Relaxed structures from a DFT study of Cu substituting for Si at the coincidence interface of B20 CoSi(001) with Ta-terminated WC-type TaN(0001)

They can include metastable forms and reference structures, such as a clean host or a free molecule. Learned potentials proposed many of the starting structures, and made any amorphous part.

A periodic cell (Co80CuN63Si79Ta84), relaxed in r2SCAN with the first 74 atoms held:
307
Lattice="8.7644 0 0 -4.3822 17.5288 0 -0.3116 -1.0505 22.454" pbc="T T T"
Co 3.882 3.992 0.503
Co -0.502 4.121 0.508
Co 3.947 8.681 0.545
Co -0.561 8.758 0.528
Si 7.466 1.862 0.631
Si 3.067 6.29 0.577
Si -1.336 6.476 0.585
Si 2.982 1.716 0.663
Si 3.086 10.933 0.671
Si -1.466 11.014 0.71
Co -0.606 13.179 0.732
Co -0.593 17.106 0.742
Co 4.016 17.264 0.721
Co 4.055 13.082 0.756
Si 3.081 15.164 0.82
Si 1.692 13.062 0.906
Si -1.637 15.138 0.925
Si 1.684 17.248 0.906
Si 1.688 8.6 0.998
Si 1.69 4.043 1.128
Si 6.053 4.155 1.085
Co 0.833 6.434 1.306
Co 5.19 6.435 1.349
Si 6.054 8.641 1.275
Co 0.816 10.894 1.315
Co 5.2 1.917 1.366
Co 0.803 1.946 1.489
Co 0.853 15.151 1.524
Si -2.711 17.23 1.525
Co 5.17 10.843 1.577
Si -2.705 12.961 1.594
Co -3.662 15.147 1.78
N -0.018 4.941 19.437
N -0.019 -0.039 19.543
N 2.909 -0.026 19.532
N 5.828 0.007 19.532
N 7.292 2.448 19.5
N 1.429 2.474 19.473
N 4.379 2.505 19.486
N 2.913 4.954 19.464
N 5.825 4.983 19.461
N -1.473 7.415 19.494
N 1.437 7.44 19.463
N 4.38 7.473 19.518
N 0.001 9.927 19.483
N 2.921 9.933 19.542
N -2.922 9.959 19.544
N -1.463 12.439 19.6
N 1.44 12.474 19.552
N 4.381 12.469 19.633
N -2.93 14.991 19.624
N 0.008 15.025 19.561
N 2.909 14.967 19.618
Ta -1.467 4.138 20.834
Ta 2.89 1.722 20.862
Ta 2.886 6.648 20.875
Ta -1.422 9.074 20.869
Ta 4.372 -0.806 21.004
Ta 7.263 -0.847 20.96
Ta 0.023 1.628 21.005
Ta 5.803 1.726 21.044
Ta 1.437 4.118 21.017
Ta 4.364 4.226 20.956
Ta 0.008 6.552 20.969
Ta 5.821 6.644 21.05
Ta 1.441 9.048 21.025
Ta 4.381 9.159 21.033
Ta 0.008 11.543 21.02
Ta 2.894 11.606 20.99
Ta -1.439 14.159 20.99
Ta 1.46 -0.855 21.132
Ta 1.414 14.095 21.057
Ta -2.907 11.592 21.153
Ta 4.412 14.145 21.185
Co -1.404 5.433 2.616
Co 2.988 5.394 2.646
Co 7.336 0.995 2.736
Si 3.881 3.235 2.735
Si -0.536 3.273 2.737
Si -0.496 7.727 2.709
Si 3.854 7.704 2.718
Co 2.943 9.841 2.704
Co -1.39 9.891 2.745
Co 3.016 1.011 2.824
Si -0.471 12.105 2.868
Si 3.82 12.083 2.911
Co 2.933 14.163 2.883
Si -0.488 16.393 2.948
Co -1.391 14.212 2.981
Si 3.794 16.44 2.97
Si 0.844 5.479 3.46
Si 5.235 5.476 3.475
Si 0.836 9.898 3.529
Si 0.825 1.078 3.646
Si 5.239 1.054 3.587
Co 1.733 3.213 3.609
Co 6.11 3.209 3.585
Co 1.721 7.644 3.58
Co 6.116 7.645 3.575
Si 5.225 9.879 3.624
Si 0.843 14.228 3.711
Co -2.657 12.008 3.783
Co 1.703 12.004 3.78
Si -3.562 14.235 3.822
Co -2.661 16.373 3.831
Co 1.709 16.355 3.81
Co -0.476 4.164 4.842
Co 3.927 4.157 4.843
Si -1.341 6.311 4.876
Si 3.036 6.305 4.862
Co 3.905 8.548 4.885
Co -0.482 8.562 4.877
Co 3.92 -0.218 5.048
Co 8.277 -0.216 5.05
Si 3.026 1.909 4.993
Si 7.411 1.916 4.986
Si -1.335 10.689 5.045
Si 3.023 10.675 5.034
Co -0.474 12.916 5.08
Co 3.885 12.906 5.078
Si -1.352 15.067 5.161
Si 3.012 15.055 5.152
Si 1.647 4.12 5.696
Si 6.062 4.109 5.705
Co 0.775 6.364 5.736
Co 5.185 6.37 5.733
Si 1.652 8.504 5.736
Co 5.196 1.962 5.832
Si 6.062 8.5 5.764
Si 1.635 -0.271 5.917
Co 0.78 1.963 5.863
Co 0.774 10.726 5.91
Co 5.162 10.732 5.917
Si -2.725 12.858 5.947
Si 1.653 12.856 5.937
Si 1.664 17.247 5.912
Co -3.623 15.106 6.017
Co 0.785 15.107 6.004
Co -1.393 5.426 7.006
Co 2.974 5.438 6.973
Si 3.857 3.286 7.055
Si 3.868 7.673 7.096
Co 2.954 9.786 7.14
Co 2.956 1.059 7.168
Co 7.367 1.064 7.168
Si -0.528 3.295 7.177
Si -0.542 7.651 7.171
Co -1.407 9.782 7.162
Si -0.537 12.03 7.338
Si 3.841 12.022 7.336
Co -1.437 14.177 7.276
Co 2.951 14.172 7.282
Si -0.542 16.431 7.305
Si 3.849 16.456 7.391
Si 5.269 5.505 7.831
Co 1.705 3.291 7.915
Si 0.796 5.473 7.869
Co 1.671 7.613 7.93
Si 5.244 1.161 7.997
Co 6.14 3.241 7.995
Co 6.127 7.581 8.028
Si 0.804 9.813 8.027
Si 5.25 9.846 8.021
Si 0.799 1.139 8.118
Si 0.816 14.242 8.138
Co -2.697 16.389 8.102
Co 1.692 11.945 8.157
Co -2.659 11.973 8.202
Si -3.582 14.252 8.152
Co 1.736 16.388 8.179
Co 3.966 4.223 9.063
Si 3.026 6.321 9.197
Co 3.917 8.537 9.236
Co 3.982 -0.105 9.334
Co -0.53 4.251 9.337
Si 2.976 2.006 9.373
Co -0.505 8.506 9.414
Co 3.838 12.927 9.508
Co -0.524 12.987 9.5
Co 8.174 -0.091 9.581
Si 3.019 10.613 9.627
Si -1.416 15.341 9.742
Si -1.354 10.715 9.768
Si 2.979 15.107 9.835
Si 7.377 2.107 9.863
Si 1.966 4.291 9.942
Si -1.376 6.345 9.867
Si 5.998 4.299 10.022
Co 5.035 2.194 10.143
Co 0.924 6.26 10.073
Co 5.014 6.357 10.078
Si 1.794 8.352 10.075
Si 5.996 -0.044 10.215
Cu 1.763 0.096 10.165
Co 0.874 2.378 10.214
Si 5.99 8.427 10.152
Si 1.611 12.804 10.248
Si -2.753 12.998 10.247
Co 0.836 10.513 10.293
Co 5.192 10.657 10.293
Co -3.579 15.218 10.33
Co 0.737 15.183 10.314
Ta 4.353 4.161 12.118
Ta 2.893 6.627 12.128
Ta 2.909 1.629 12.181
Ta 7.325 4.046 12.229
Ta 4.329 9.139 12.231
Ta -1.444 9.245 12.229
Ta -0.02 1.536 12.276
Ta 5.846 1.591 12.333
Ta 1.4 4.154 12.313
Ta 5.875 6.65 12.292
Ta -0.042 6.666 12.275
Ta 2.927 11.638 12.252
Ta 0.003 11.75 12.312
Ta 4.353 14.073 12.331
Ta -1.454 14.167 12.255
Ta 2.928 16.573 12.272
Ta -0.026 16.687 12.269
Ta 1.46 9.227 12.392
Ta -2.936 11.659 12.438
Ta 1.478 14.176 12.418
Ta -2.952 16.608 12.362
N 1.447 2.43 13.703
N 4.369 2.459 13.687
N 5.831 4.949 13.675
N -0.034 4.992 13.736
N 2.91 4.977 13.668
N -1.472 7.517 13.735
N 1.448 7.478 13.721
N 4.377 7.476 13.706
N -0.001 -0.095 13.798
N 2.911 -0.052 13.761
N 5.83 -0.078 13.767
N 7.303 2.449 13.757
N -0.02 10.022 13.774
N 2.928 9.987 13.777
N 5.83 9.965 13.764
N -1.465 12.505 13.816
N 1.454 12.472 13.809
N 4.384 12.46 13.847
N -2.931 14.948 13.788
N -0.014 14.992 13.78
N 2.934 14.958 13.835
Ta 2.911 1.623 15.145
Ta 1.447 4.129 15.146
Ta 4.369 4.129 15.111
Ta 7.289 4.127 15.145
Ta 2.912 6.638 15.123
Ta -0.009 1.615 15.18
Ta 5.83 1.619 15.181
Ta -0.013 6.646 15.158
Ta 5.83 6.637 15.152
Ta -1.471 9.147 15.18
Ta 1.452 9.143 15.203
Ta 4.375 9.137 15.184
Ta 2.917 11.644 15.229
Ta -0.009 11.654 15.229
Ta -1.467 14.15 15.231
Ta -2.928 16.639 15.226
Ta -0.012 16.65 15.203
Ta 2.914 16.642 15.216
Ta -2.926 11.644 15.26
Ta 1.454 14.144 15.255
Ta 4.377 14.139 15.26
N 2.91 -0.046 16.645
N 1.448 2.459 16.604
N 4.369 2.465 16.597
N 7.292 2.453 16.613
N -0.01 4.962 16.591
N 2.911 4.963 16.576
N 5.825 4.965 16.584
N -1.476 7.464 16.609
N 1.452 7.464 16.605
N 4.372 7.467 16.606
N -0.007 9.973 16.644
N -0.009 -0.053 16.661
N 5.832 -0.045 16.651
N 2.919 9.971 16.654
N 5.831 9.969 16.658
N -1.469 12.48 16.695
N 1.457 12.475 16.686
N 4.376 12.476 16.709
N -2.929 14.976 16.702
N -0.011 14.983 16.683
N 2.919 14.975 16.699
Ta 2.909 1.631 18.045
Ta -1.478 4.127 18.022
Ta 1.448 4.13 18.044
Ta 4.369 4.137 18.032
Ta -0.012 6.623 18.044
Ta 2.912 6.628 18.031
Ta -0.015 1.622 18.075
Ta 5.828 1.633 18.078
Ta 5.827 6.632 18.061
Ta -1.472 9.126 18.065
Ta 1.456 9.129 18.085
Ta 4.376 9.134 18.098
Ta -0.006 11.636 18.118
Ta 2.918 11.636 18.129
Ta -1.467 14.146 18.145
Ta 1.453 14.147 18.144
Ta -2.933 16.651 18.139
Ta -0.01 16.664 18.107
Ta 2.91 16.651 18.114
Ta -2.929 11.639 18.162
Ta 4.376 14.143 18.184

A periodic cell (Co80CuN63Si79Ta84), relaxed in r2SCAN with the first 74 atoms held:
307
Lattice="8.7644 0 0 -4.3822 17.5288 0 -0.3116 -1.0505 22.454" pbc="T T T"
Co 3.882 3.992 0.503
Co -0.502 4.121 0.508
Co 3.947 8.681 0.545
Co -0.561 8.758 0.528
Si 7.466 1.862 0.631
Si 3.067 6.29 0.577
Si -1.336 6.476 0.585
Si 2.982 1.716 0.663
Si 3.086 10.933 0.671
Si -1.466 11.014 0.71
Co -0.606 13.179 0.732
Co -0.593 17.106 0.742
Co 4.016 17.264 0.721
Co 4.055 13.082 0.756
Si 3.081 15.164 0.82
Si 1.692 13.062 0.906
Si -1.637 15.138 0.925
Si 1.684 17.248 0.906
Si 1.688 8.6 0.998
Si 1.69 4.043 1.128
Si 6.053 4.155 1.085
Co 0.833 6.434 1.306
Co 5.19 6.435 1.349
Si 6.054 8.641 1.275
Co 0.816 10.894 1.315
Co 5.2 1.917 1.366
Co 0.803 1.946 1.489
Co 0.853 15.151 1.524
Si -2.711 17.23 1.525
Co 5.17 10.843 1.577
Si -2.705 12.961 1.594
Co -3.662 15.147 1.78
N -0.018 4.941 19.437
N -0.019 -0.039 19.543
N 2.909 -0.026 19.532
N 5.828 0.007 19.532
N 7.292 2.448 19.5
N 1.429 2.474 19.473
N 4.379 2.505 19.486
N 2.913 4.954 19.464
N 5.825 4.983 19.461
N -1.473 7.415 19.494
N 1.437 7.44 19.463
N 4.38 7.473 19.518
N 0.001 9.927 19.483
N 2.921 9.933 19.542
N -2.922 9.959 19.544
N -1.463 12.439 19.6
N 1.44 12.474 19.552
N 4.381 12.469 19.633
N -2.93 14.991 19.624
N 0.008 15.025 19.561
N 2.909 14.967 19.618
Ta -1.467 4.138 20.834
Ta 2.89 1.722 20.862
Ta 2.886 6.648 20.875
Ta -1.422 9.074 20.869
Ta 4.372 -0.806 21.004
Ta 7.263 -0.847 20.96
Ta 0.023 1.628 21.005
Ta 5.803 1.726 21.044
Ta 1.437 4.118 21.017
Ta 4.364 4.226 20.956
Ta 0.008 6.552 20.969
Ta 5.821 6.644 21.05
Ta 1.441 9.048 21.025
Ta 4.381 9.159 21.033
Ta 0.008 11.543 21.02
Ta 2.894 11.606 20.99
Ta -1.439 14.159 20.99
Ta 1.46 -0.855 21.132
Ta 1.414 14.095 21.057
Ta -2.907 11.592 21.153
Ta 4.412 14.145 21.185
Co -1.404 5.441 2.616
Co 2.989 5.403 2.647
Co 7.335 0.999 2.733
Si 3.882 3.244 2.731
Si -0.536 3.281 2.732
Si -0.496 7.734 2.711
Si 3.854 7.712 2.72
Co 2.94 9.846 2.706
Co -1.392 9.896 2.747
Co 3.017 1.016 2.82
Si -0.472 12.109 2.871
Si 3.817 12.085 2.913
Co 2.931 14.167 2.884
Si -0.489 16.396 2.945
Co -1.393 14.215 2.982
Si 3.793 16.443 2.966
Si 0.845 5.492 3.46
Si 5.237 5.488 3.474
Si 0.834 9.907 3.533
Si 0.826 1.087 3.636
Si 5.239 1.063 3.582
Co 1.734 3.228 3.6
Co 6.108 3.223 3.577
Co 1.719 7.656 3.586
Co 6.116 7.656 3.579
Si 5.224 9.889 3.629
Si 0.841 14.233 3.713
Co -2.659 12.018 3.787
Co 1.7 12.009 3.788
Si -3.563 14.245 3.824
Co -2.662 16.38 3.827
Co 1.707 16.362 3.804
Co -0.478 4.18 4.834
Co 3.929 4.172 4.837
Si -1.338 6.327 4.878
Si 3.037 6.319 4.864
Co -0.477 8.575 4.882
Co 3.902 8.562 4.89
Co 3.919 -0.206 5.038
Co 8.276 -0.206 5.039
Si 3.033 1.929 4.976
Si 7.407 1.931 4.968
Si 3.015 10.686 5.048
Si -1.337 10.702 5.051
Co -0.479 12.926 5.085
Co 3.88 12.92 5.075
Si 3.012 15.068 5.147
Si -1.351 15.079 5.159
Si 1.648 4.14 5.687
Si 6.065 4.123 5.702
Co 0.775 6.376 5.738
Co 5.187 6.382 5.733
Co 0.776 1.991 5.827
Co 5.198 1.978 5.824
Si 1.648 8.516 5.752
Si 6.059 8.512 5.772
Si 6.043 -0.266 5.9
Si 1.637 -0.246 5.902
Co 0.763 10.741 5.933
Co 5.155 10.743 5.919
Si -2.729 12.883 5.946
Si 1.644 12.873 5.944
Co -3.615 15.143 6.021
Co 0.783 15.125 5.997
Si 3.87 3.309 7.045
Co -1.387 5.44 7.003
Co 2.979 5.448 6.97
Co 2.964 1.089 7.136
Co 7.364 1.085 7.137
Si 3.878 7.692 7.097
Si -0.531 3.318 7.166
Si -0.526 7.663 7.193
Co -1.407 9.784 7.151
Co 2.937 9.802 7.156
Si 3.832 12.052 7.33
Co -1.436 14.218 7.284
Co 2.954 14.208 7.282
Si -0.536 16.465 7.295
Si -0.568 12.023 7.383
Si 3.842 16.48 7.37
Si 5.282 5.522 7.834
Co 1.704 3.302 7.901
Si 0.8 5.478 7.874
Co 1.687 7.605 7.938
Si 0.782 1.186 8.031
Si 5.243 1.164 7.996
Co 6.15 3.252 7.996
Co 6.146 7.593 8.036
Si 0.759 9.829 8.078
Si 5.284 9.899 8.054
Co -2.718 12.051 8.143
Si 0.837 14.284 8.133
Co 1.679 11.974 8.152
Si -3.579 14.293 8.16
Co 1.734 16.432 8.181
Co -2.692 16.476 8.156
Co 3.984 4.232 9.065
Si 3.047 6.313 9.198
Co 3.948 8.538 9.214
Co 3.891 -0.081 9.346
Si 3.021 2.054 9.319
Co -0.514 4.25 9.357
Co 8.245 -0.04 9.547
Co -0.414 8.407 9.469
Co 3.853 12.985 9.516
Co -0.491 13.078 9.467
Si 3.013 10.628 9.551
Si -1.379 15.226 9.636
Si 2.991 15.127 9.841
Si 7.383 2.134 9.92
Si 1.97 4.266 9.94
Si -1.367 6.346 9.871
Cu -1.355 10.719 9.865
Si 6.006 4.312 10.03
Co 5.05 2.19 10.132
Co 0.962 6.253 10.085
Co 5.033 6.39 10.081
Si 1.868 8.341 10.084
Si 6.038 8.518 10.134
Si 5.985 -0.032 10.207
Si 1.723 0.075 10.178
Co 0.915 2.274 10.156
Si -2.709 12.931 10.226
Co 0.946 10.477 10.313
Co 5.062 10.718 10.291
Si 1.601 12.775 10.251
Co 0.751 15.239 10.327
Co -3.54 15.301 10.338
Ta 4.349 4.147 12.114
Ta 2.906 6.612 12.138
Ta 2.906 1.59 12.16
Ta 7.324 4.047 12.24
Ta 4.336 9.131 12.217
Ta -1.455 14.166 12.242
Ta -0.016 1.514 12.274
Ta 5.85 1.587 12.332
Ta 1.402 4.132 12.304
Ta -0.03 6.645 12.28
Ta 5.882 6.642 12.284
Ta -1.431 9.221 12.255
Ta 2.928 11.632 12.251
Ta -0.007 11.733 12.29
Ta 4.362 14.072 12.323
Ta 2.932 16.567 12.272
Ta -0.009 16.678 12.285
Ta 1.439 9.213 12.387
Ta -2.932 11.644 12.427
Ta 1.484 14.166 12.41
Ta -2.959 16.586 12.44
N 1.447 2.415 13.701
N 4.364 2.449 13.676
N 5.832 4.941 13.673
N -0.032 4.98 13.737
N 2.911 4.964 13.667
N -1.467 7.504 13.742
N 1.452 7.463 13.723
N 4.378 7.467 13.701
N -0.009 -0.098 13.822
N 2.909 -0.058 13.77
N 5.831 -0.087 13.771
N 7.308 2.438 13.754
N -0.016 10.011 13.782
N 2.926 9.979 13.768
N 5.832 9.956 13.762
N -1.462 12.5 13.809
N 1.453 12.466 13.803
N 4.383 12.453 13.84
N -2.927 14.926 13.809
N -0.012 14.985 13.781
N 2.935 14.952 13.83
Ta 2.911 1.618 15.145
Ta 1.448 4.119 15.143
Ta 4.369 4.122 15.108
Ta 7.29 4.119 15.146
Ta 2.914 6.63 15.123
Ta -0.01 1.609 15.185
Ta 5.83 1.612 15.181
Ta -0.011 6.637 15.16
Ta 5.831 6.63 15.151
Ta -1.471 9.139 15.185
Ta 1.454 9.136 15.203
Ta 4.375 9.131 15.179
Ta -0.007 11.647 15.223
Ta 2.916 11.637 15.224
Ta -1.464 14.14 15.232
Ta -2.927 16.631 15.249
Ta -0.01 16.642 15.208
Ta 2.913 16.634 15.223
Ta -2.926 11.637 15.255
Ta 1.455 14.137 15.252
Ta 4.378 14.129 15.26
N 7.292 2.448 16.615
N 1.449 2.455 16.605
N 4.37 2.461 16.596
N -0.009 4.955 16.592
N 2.911 4.957 16.575
N 5.825 4.96 16.583
N -1.475 7.458 16.61
N 1.454 7.459 16.605
N 4.373 7.463 16.605
N -0.006 9.969 16.644
N -0.01 -0.057 16.668
N 2.912 -0.049 16.651
N 5.833 -0.049 16.654
N 2.92 9.967 16.651
N 5.83 9.965 16.657
N -1.469 12.475 16.693
N 1.457 12.47 16.683
N 4.376 12.47 16.707
N -2.929 14.967 16.707
N -0.01 14.978 16.684
N 2.919 14.969 16.7
Ta 2.909 1.629 18.046
Ta -1.478 4.125 18.023
Ta 1.449 4.128 18.044
Ta 4.37 4.135 18.032
Ta -0.012 6.62 18.045
Ta 2.913 6.626 18.03
Ta -0.015 1.62 18.077
Ta 5.828 1.631 18.079
Ta 5.828 6.63 18.061
Ta -1.472 9.123 18.065
Ta 1.457 9.127 18.084
Ta 4.377 9.132 18.097
Ta -0.006 11.633 18.117
Ta 2.918 11.633 18.127
Ta -1.466 14.143 18.146
Ta 1.454 14.144 18.143
Ta -2.933 16.648 18.145
Ta 2.91 16.648 18.117
Ta -0.01 16.661 18.109
Ta -2.929 11.637 18.16
Ta 4.376 14.139 18.185

A periodic cell (Co80CuN63Si79Ta84), relaxed in r2SCAN with the first 74 atoms held:
307
Lattice="8.7644 0 0 -4.3822 17.5288 0 -0.3116 -1.0505 22.454" pbc="T T T"
Co 3.882 3.992 0.503
Co -0.502 4.121 0.508
Co 3.947 8.681 0.545
Co -0.561 8.758 0.528
Si 7.466 1.862 0.631
Si 3.067 6.29 0.577
Si -1.336 6.476 0.585
Si 2.982 1.716 0.663
Si 3.086 10.933 0.671
Si -1.466 11.014 0.71
Co -0.606 13.179 0.732
Co -0.593 17.106 0.742
Co 4.016 17.264 0.721
Co 4.055 13.082 0.756
Si 3.081 15.164 0.82
Si 1.692 13.062 0.906
Si -1.637 15.138 0.925
Si 1.684 17.248 0.906
Si 1.688 8.6 0.998
Si 1.69 4.043 1.128
Si 6.053 4.155 1.085
Co 0.833 6.434 1.306
Co 5.19 6.435 1.349
Si 6.054 8.641 1.275
Co 0.816 10.894 1.315
Co 5.2 1.917 1.366
Co 0.803 1.946 1.489
Co 0.853 15.151 1.524
Si -2.711 17.23 1.525
Co 5.17 10.843 1.577
Si -2.705 12.961 1.594
Co -3.662 15.147 1.78
N -0.018 4.941 19.437
N -0.019 -0.039 19.543
N 2.909 -0.026 19.532
N 5.828 0.007 19.532
N 7.292 2.448 19.5
N 1.429 2.474 19.473
N 4.379 2.505 19.486
N 2.913 4.954 19.464
N 5.825 4.983 19.461
N -1.473 7.415 19.494
N 1.437 7.44 19.463
N 4.38 7.473 19.518
N 0.001 9.927 19.483
N 2.921 9.933 19.542
N -2.922 9.959 19.544
N -1.463 12.439 19.6
N 1.44 12.474 19.552
N 4.381 12.469 19.633
N -2.93 14.991 19.624
N 0.008 15.025 19.561
N 2.909 14.967 19.618
Ta -1.467 4.138 20.834
Ta 2.89 1.722 20.862
Ta 2.886 6.648 20.875
Ta -1.422 9.074 20.869
Ta 4.372 -0.806 21.004
Ta 7.263 -0.847 20.96
Ta 0.023 1.628 21.005
Ta 5.803 1.726 21.044
Ta 1.437 4.118 21.017
Ta 4.364 4.226 20.956
Ta 0.008 6.552 20.969
Ta 5.821 6.644 21.05
Ta 1.441 9.048 21.025
Ta 4.381 9.159 21.033
Ta 0.008 11.543 21.02
Ta 2.894 11.606 20.99
Ta -1.439 14.159 20.99
Ta 1.46 -0.855 21.132
Ta 1.414 14.095 21.057
Ta -2.907 11.592 21.153
Ta 4.412 14.145 21.185
Co -1.405 5.434 2.615
Co 2.989 5.396 2.645
Co 7.335 0.991 2.73
Si 3.883 3.237 2.73
Si -0.537 3.273 2.732
Si -0.498 7.729 2.71
Si 3.853 7.707 2.72
Co 2.942 9.841 2.706
Co -1.395 9.893 2.749
Co 3.021 1.008 2.818
Si -0.478 12.101 2.875
Si 3.823 12.081 2.921
Co 2.932 14.158 2.881
Si -0.485 16.388 2.946
Co -1.392 14.207 2.98
Si 3.793 16.434 2.966
Si 0.844 5.481 3.458
Si 5.236 5.478 3.473
Si 0.834 9.895 3.532
Si 0.827 1.079 3.634
Si 5.243 1.051 3.581
Co 1.736 3.216 3.599
Co 6.11 3.208 3.578
Co 1.719 7.644 3.581
Co 6.114 7.648 3.576
Si 5.223 9.887 3.635
Si 0.843 14.22 3.711
Co -2.663 12.017 3.81
Co 1.703 11.995 3.783
Si -3.562 14.233 3.826
Co 1.71 16.345 3.804
Co -2.652 16.379 3.82
Co -0.48 4.165 4.832
Co 3.929 4.158 4.834
Si -1.343 6.311 4.874
Si 3.034 6.304 4.861
Co 3.905 8.547 4.891
Co -0.483 8.562 4.881
Co 3.933 -0.218 5.035
Co 8.284 -0.219 5.029
Si 3.037 1.912 4.973
Si 7.406 1.906 4.975
Si -1.343 10.693 5.059
Si 3.027 10.678 5.052
Co -0.471 12.912 5.084
Co 3.885 12.904 5.092
Si -1.354 15.061 5.162
Si 3.021 15.053 5.158
Si 1.647 4.12 5.683
Si 6.062 4.101 5.698
Co 0.773 6.359 5.735
Co 5.183 6.363 5.733
Si 1.652 8.496 5.743
Co 0.775 1.971 5.826
Co 5.204 1.951 5.829
Si 6.055 8.492 5.766
Si 1.635 -0.265 5.907
Co 0.777 10.71 5.919
Co 5.153 10.739 5.941
Si 1.65 12.835 5.941
Si 1.678 17.23 5.907
Si -2.752 12.902 6.027
Co -3.602 15.147 5.953
Co 0.784 15.114 5.989
Si 3.868 3.288 7.037
Co -1.395 5.417 6.998
Co 2.972 5.426 6.969
Co 2.981 1.071 7.124
Si 3.861 7.655 7.104
Co 2.957 9.77 7.15
Co 7.379 1.029 7.151
Si -0.537 3.286 7.156
Si -0.543 7.634 7.175
Co -1.409 9.752 7.151
Si -0.537 12.012 7.329
Co -1.34 14.187 7.275
Co 2.88 14.153 7.268
Si -0.533 16.439 7.292
Si 3.879 12.071 7.408
Si 3.894 16.357 7.439
Si 5.271 5.488 7.829
Co 1.701 3.275 7.89
Si 0.791 5.45 7.862
Co 1.671 7.587 7.938
Si 5.258 1.127 7.995
Si 0.783 1.159 8.031
Co 6.145 3.218 7.983
Co 6.123 7.56 8.032
Si 0.804 9.789 8.035
Si 5.236 9.806 8.027
Si 0.817 14.231 8.141
Co -2.622 11.866 8.222
Co 1.697 11.916 8.175
Cu -3.602 14.201 8.185
Co 1.748 16.385 8.194
Co -2.661 16.54 8.161
Co 3.97 4.207 9.058
Si 3.018 6.286 9.216
Co 3.902 -0.1 9.341
Si 3.02 2.035 9.305
Co -0.533 4.213 9.332
Co 3.895 8.496 9.254
Co -0.515 8.478 9.416
Co -0.532 12.944 9.496
Si -1.411 15.168 9.541
Co 8.242 -0.061 9.58
Si 2.999 10.561 9.652
Co 3.772 12.805 9.673
Si -1.372 10.694 9.805
Si 3.018 15.064 9.844
Si 7.377 2.106 9.921
Si 1.954 4.236 9.931
Si -1.38 6.31 9.868
Si 5.997 4.263 10.019
Co 5.04 2.161 10.127
Co 0.911 6.204 10.068
Co 5.021 6.326 10.08
Si 1.755 8.3 10.095
Si 5.981 -0.062 10.208
Si 1.745 0.084 10.182
Co 0.912 2.259 10.152
Si 5.984 8.399 10.156
Si -2.785 13.062 10.178
Co 0.812 10.482 10.304
Co 5.179 10.605 10.315
Si 1.568 12.779 10.26
Co 0.713 15.191 10.302
Co -3.521 15.389 10.394
Ta 4.347 4.154 12.109
Ta 2.897 6.639 12.128
Ta 2.907 1.599 12.162
Ta 7.325 4.06 12.233
Ta 4.33 9.139 12.241
Ta -1.446 9.247 12.23
Ta -1.454 14.177 12.233
Ta -0.019 1.53 12.277
Ta 5.852 1.595 12.328
Ta 1.407 4.144 12.303
Ta -0.031 6.678 12.271
Ta 5.875 6.656 12.295
Ta 2.91 11.644 12.262
Ta -0.002 11.751 12.314
Ta 4.354 14.087 12.328
Ta 2.93 16.576 12.276
Ta -0.01 16.682 12.278
Ta 1.462 9.233 12.394
Ta -2.939 11.677 12.398
Ta 1.477 14.181 12.415
Ta -2.959 16.6 12.446
N 1.447 2.426 13.701
N 4.366 2.459 13.675
N -0.033 5 13.727
N 2.911 4.977 13.66
N 5.832 4.952 13.67
N -1.471 7.52 13.735
N 1.451 7.481 13.722
N 4.379 7.478 13.711
N -0.013 -0.088 13.824
N 5.831 -0.077 13.769
N 2.912 -0.048 13.773
N 7.309 2.451 13.751
N -0.02 10.023 13.774
N 2.931 9.989 13.783
N 5.83 9.977 13.752
N -1.467 12.509 13.806
N 1.451 12.477 13.809
N 4.38 12.465 13.834
N -2.925 14.939 13.807
N -0.013 14.995 13.78
N 2.933 14.961 13.835
Ta 2.911 1.627 15.145
Ta 1.447 4.13 15.14
Ta 4.369 4.13 15.106
Ta 7.29 4.13 15.143
Ta 2.913 6.639 15.123
Ta -0.01 1.618 15.185
Ta 5.83 1.621 15.179
Ta -0.013 6.648 15.156
Ta 5.831 6.639 15.153
Ta 1.453 9.145 15.205
Ta 4.376 9.141 15.185
Ta -1.471 9.15 15.178
Ta -2.928 11.647 15.248
Ta 2.917 11.647 15.228
Ta -0.01 11.656 15.227
Ta -1.466 14.148 15.231
Ta 2.911 16.643 15.224
Ta -0.01 16.651 15.207
Ta 1.454 14.146 15.255
Ta 4.377 14.138 15.26
Ta -2.927 16.64 15.251
N 1.449 2.462 16.604
N 4.37 2.467 16.595
N 7.291 2.455 16.613
N -0.009 4.963 16.588
N 2.911 4.964 16.573
N 5.825 4.966 16.582
N -1.475 7.466 16.608
N 1.453 7.465 16.604
N 4.372 7.469 16.606
N -0.008 9.974 16.644
N -0.011 -0.051 16.669
N 2.912 -0.043 16.651
N 5.832 -0.043 16.654
N 2.919 9.973 16.654
N 5.831 9.973 16.655
N -1.471 12.48 16.691
N 1.456 12.476 16.686
N 4.377 12.476 16.706
N -2.93 14.973 16.707
N -0.011 14.984 16.684
N 2.918 14.975 16.701
Ta 2.909 1.633 18.046
Ta -1.478 4.129 18.022
Ta 1.448 4.131 18.042
Ta 4.37 4.138 18.031
Ta -0.012 6.624 18.044
Ta 2.912 6.629 18.03
Ta -0.015 1.624 18.077
Ta 5.828 1.634 18.078
Ta 5.828 6.633 18.061
Ta -1.472 9.127 18.064
Ta 1.456 9.13 18.085
Ta 4.377 9.135 18.098
Ta -0.007 11.636 18.117
Ta 2.918 11.637 18.129
Ta -1.466 14.146 18.146
Ta 1.453 14.147 18.145
Ta -2.933 16.651 18.145
Ta -0.01 16.664 18.109
Ta 2.91 16.652 18.117
Ta -2.929 11.639 18.159
Ta 4.376 14.142 18.185
